r²SCAN run on ordered PbZr0.5Ti0.5O3 (P4mm), (110) slab, outermost layer Pb2O2, subsurface ZrTiO4 and, on the other side, outermost layer ZrTiO4, subsurface Pb2O2 finished: surface energy γ̄ (mean of top and bottom surfaces) = 0.90 J/m², average tensile surface stress (τ_11 + τ_22)/2 = 1.7 N/m
r²SCAN+rVV10 with HSE06 band edges run on BiCa2SrN (P4/mmm), N monovacancy (VN) (remark: further charges may be stable) finished: no-phonon line energy for hole trapping by the defect in charge state +1 = 0.57 eV, reorganization energy for hole capture by the q = +1 defect = 0.20 eV, mean phonon energy of the q → q + 1 hole-capture transition with q = +1 = 35 meV, HR factor S, lower limit (h⁺ capture, charge state +1) = 5.8, classical hole capture barrier (q = +1) = 0.17 eV, PL band maximum ħω_max for radiative capture of a VBM hole in charge state +1 = 0.37 eV
r²SCAN run on AgPtMg2Ba (I4mm), (001) slab, outermost layer half a layer of Ag, subsurface Ba and, on the other side, outermost layer half a layer of Ag, subsurface 2 Mg finished: surface energy γ̄ (mean of top and bottom surfaces) = 0.74 J/m², average tensile surface stress (τ_11 + τ_22)/2 = 0.4 N/m
r²SCAN run on L10 PtFe, (101) slab, outermost layer PtFe, subsurface PtFe finished: surface formation energy = 1.9 J/m²
HSE06 run on Al3ScC3 (P63/mmc), substitutional Zr on the Sc site (ZrSc) finished: transition level ε(0/+) measured from the VBM = 0.74 eV, transition level ε(0/+) measured down from the CBM = 0.00 eV
r²SCAN run on Ba2Hf3O8 (C2/m), (110) surface, ending in O over O and Ba finished: displacement of surface oxygen atoms away from the middle of the slab = -0.39 Å
PBE0 run on α-quartz GeO2, H–Si defect pair (H_i–Si_Ge) finished: binding energy E_b (energy cost of separating the pair) for (Si_Ge–H_i)^• from Si_Ge^× + H_i^• = -0.05 eV
r²SCAN run on V2Nb2BaO11 (R-3m), neutral vanadium monovacancy (v_V), vanadium chemical potential at its upper limit finished: unrelaxed defect formation energy = 16.94 eV, change in net magnetic moment = 1 μ_B
r²SCAN+U run on NixZn1−xWO4 (x = 0.125) (P2/c), random substitutional alloy finished: alloy formation energy relative to the end members = 0.2 meV atom⁻¹, enthalpic interaction parameter = 0.013 eV per shared site, net magnetic spin moment μ_spin = 0.00 μ_B/atom, density = 7.91 g/cm^3, volume expansion relative to Vegard's rule = 0.0 %
r²SCAN run on Ga5Gd3O12 (Ia-3d), neutral Gd monovacancy (VGd), gadolinium chemical potential at its upper limit finished: formation enthalpy = 14.8 eV
r²SCAN+U run on VTiO3 (R3c), (10-11) slab, outermost layer half a layer of O, subsurface O and Ti, from the bulk band edges finished: electron affinity χ = 4.1 eV
r²SCAN+rVV10 with HSE06 band edges run on ordered In0.25Al0.75Sb (P-43m), substitutional Ce on the In site (CeIn), growth conditions most conducive to defect formation finished: midgap formation energy = 2.55 eV
HSE06 run on hexagonal GaN, vacancy–Sc defect pair (VGa–ScGa) (remark: Sc_Ga–v_Ga can rearrange into a lower defect; shallow levels aren't counted) finished: most positive stable net charge = 1 e, most negative thermodynamically stable charge state = -3 e
r²SCAN run on rock-salt TaC (Fm-3m), neutral Ta vacancy, Ta-rich finished: unrelaxed defect formation energy = 4.17 eV, change in net magnetic moment = 0.0 μ_B
r²SCAN with HSE06 band edges run on Y3ONS2 (C2/m), S monovacancy (VS), 4i site at (0.22, 0, 0.15) (remark: further charges may be stable) finished: transition level ε(+/2+) measured from the VBM = 1.52 eV, transition level ε(+/2+) measured down from the CBM = 1.72 eV, transition level ε(0/+) measured from the VBM = 2.50 eV, transition level ε(0/+) measured down from the CBM = 0.74 eV
r²SCAN run on InCo2Ho (Pmma), (001) slab, outermost layer In, subsurface Ho finished: displacement of surface indium atoms away from the middle of the slab = -0.05 Å
HSE06 run on 2H-WS2 (P63/mmc), vacancy–vacancy defect pair (VS–VS) finished: binding energy E_b (energy cost of separating the pair) for Fermi energy at the valence band edge = 0.19 eV, binding energy E_b (energy cost of separating the pair) for Fermi energy at mid-gap = 0.19 eV, binding energy E_b (energy cost of separating the pair) for neutral pair from neutral constituents = 0.19 eV
r²SCAN with HSE06 band edges run on Cd3As2O8 (P21/c), substitutional Li on the Cd site (LiCd), 4e Wyckoff site, (x, y, z) = (0.36, 0.69, 0.63) finished: transition level ε(-/0) measured from the VBM = 1.16 eV, transition level ε(-/0) measured down from the CBM = 2.34 eV
r²SCAN run on In11MgBa (C2/m), (001) slab, outermost layer half a layer of BaIn2, subsurface 2 In finished: displacement of surface barium atoms away from the middle of the slab = -0.79 Å, displacement of surface indium atoms away from the middle of the slab = -0.24 Å
r²SCAN with HSE06 band edges run on TiBaO3 (C2221), O interstitial (O_i), growth conditions most conducive to defect formation (remark: further charges may be stable) finished: ΔE_f(q = 0) with the Fermi energy at the VBM = 2.69 eV, ΔE_f(q = -2) with the Fermi energy at the VBM = 7.24 eV
r²SCAN with HSE06 band edges run on MgCaSi2O6 (C2/c), Si antisite on the Mg site (SiMg), growth conditions most conducive to defect formation (remark: further charges may be stable) finished: ΔE_f(q = +2) with the Fermi energy at the VBM = -6.72 eV, ΔE_f(q = +1) with the Fermi energy at the VBM = -2.06 eV, ΔE_f(q = 0) with the Fermi energy at the VBM = 2.66 eV
HSE06 run on ThNBr (P4/nmm), substitutional O on the Br site (OBr) finished: transition level ε(-/+) measured from the VBM = 1.21 eV, transition level ε(-/+) measured down from the CBM = 2.42 eV
r²SCAN+rVV10 with HSE06 band edges run on orthorhombic Sb2Se3, Sb monovacancy (VSb), Wyck. 4c, x/a = 0.03, y/b = 0.25, z/c = 0.17 (remark: further charges may be stable) finished: no-phonon line energy for hole trapping by the defect in charge state 0 = 1.03 eV, reorganization energy for hole capture by the q = 0 defect = 0.59 eV, mean phonon energy of the q → q + 1 hole-capture transition with q = 0 = 10 meV, HR factor S, lower limit (h⁺ capture, charge state 0) = 61.0, classical hole capture barrier (q = 0) = 0.08 eV, PL band maximum ħω_max for radiative capture of a VBM hole in charge state 0 = 0.44 eV
r²SCAN+rVV10 run on YBr2F (P63/mmc) finished: exfoliation energy (E_exf) = 12.7 meV Å⁻², exfoliation energy per atom = 43 meV atom⁻¹, IE (monolayer) = 7.85 eV, electron affinity E_EA of the free-standing monolayer = 3.41 eV, overall nucleus-to-nucleus thickness of the 2D sheet = 3.86 Å
r²SCAN run on zircon-type HfSiO4, Si–N defect pair (SiHf–NO) finished: relative energy of the most stable configuration found at 4.04 Å separation (q = -1, closest pair set to zero) = 0.76 eV, relative energy of the most stable configuration found at 4.24 Å separation (q = -1, closest pair set to zero) = 0.72 eV, relative energy of the most stable configuration found at 4.35 Å separation (q = -1, closest pair set to zero) = 0.80 eV, relative energy of the most stable configuration found at 4.53 Å separation (q = -1, closest pair set to zero) = 0.60 eV, relative energy of the most stable configuration found at 4.89 Å separation (q = -1, closest pair set to zero) = 0.74 eV
r²SCAN run on SnCuLa3S7 (P63), neutral La monovacancy (VLa), lanthanum chemical potential at its upper limit finished: formation enthalpy = 9.3 eV
r²SCAN run on Ti5C4N (Immm), (011) slab, outermost layer N, subsurface Ti finished: work function = 5.0 eV
r²SCAN run on HfZr3O8 (P-1), (102) surface, ending in 4 O over 2 O finished: occupied surface-state energy relative to the VBM = 0.20 eV, isotropic part of the surface stress tensor (positive for tension) = 0.2 N/m
r²SCAN run on PdAsSe (P213), (210) surface, ending in As over As finished: work function = 5.0 eV
r²SCAN run on alpha-quartz SiO2 (P3221), Li–C defect pair (Li_i–C_O) (remark: C_O–Li_i(+1) is lower with its parts further apart) finished: binding energy E_b (energy cost of separating the pair) for (C_O–Li_i)^• from C_O^× + Li_i^• = -0.19 eV
r²SCAN+rVV10 with HSE06 band edges run on Li2In2SiSe6 (Cc), Li vacancy, site 4a at 0 0.1 0 (remark: further charges may be stable) finished: number of unpaired electrons in the 0 charge state = 1, number of unpaired electrons in the -1 charge state = 0.00
r²SCAN+rVV10 run on Cu2CdGeTe2.5Se1.5 (I-42m), random substitutional alloy finished: mean atomic volume = 26 Å^3/atom